Computed values

## ErNiGeSi<sub>2</sub> in Cmmm, orthorhombic, (101) face, NM calculation
r2SCAN results
surface energy γ: 1.44 J m-2

## perovskite SrBiO<sub>3</sub>, (112) face
r2SCAN results
surface energy γ: 0.71 J m-2

## MgTe6O13 in R-3, (3-1-21) surface
r2SCAN results
surface energy γ: 0.39 J m-2

## chalcopyrite zinc tin diarsenide in I-42d, tetragonal, (103) face
r2SCAN results
surface energy γ: 0.76 J m-2

## Nb3Ge in P42/n, (120) surface
r2SCAN results
surface energy γ: 2.19 J m-2

## Ti3Ni4As4 in Pm, (100) surface, no spin
r2SCAN results
surface energy γ: 1.30 J m-2

## Ga<sub>2</sub>Ti<sub>5</sub>N<sub>3</sub> in R-3m, rhombohedral, (01-15) face
r2SCAN results
surface energy γ: 1.89 J m-2

## RbK2Au3Sb2 in R-3m, (0001) surface
r2SCAN+rVV10 results
remark: may be polar
surface energy γ: 0.46 J m-2

## selenium(II) iodide (SeI<sub>2</sub>) in P4<sub>2</sub>/mnm, tetragonal, (310) face
r2SCAN+rVV10 results
surface energy γ: 0.12 J m-2

## sinoite (disilicon dinitride oxide), (010) face
r2SCAN+rVV10 results
surface energy γ: 2.42 J m-2

## CrOs3 in P63/mmc, (0001) surface
r2SCAN results
surface energy γ: 2.82 J m-2

## orthorhombic dimanganese boride in Fddd, orthorhombic, (115) face
r2SCAN results
surface energy γ: 2.79 J m-2